First-principles data

The N_O defect in cubic Ba4O3 in P-43m, #215 was studied in r2SCAN+rVV10 with HSE06 band edges, where its ε(0/-) − Ev equals 0.02 eV and its Ec − ε(0/-) equals 0.43 eV. Within hybrid DFT (HSE06), the Cu_Zn defect in tetragonal CuZn2AlS4 in I-42m, #121 is found to have an ε(0/-) − Ev of 0.68 eV and an Ec − ε(0/-) of 2.40 eV.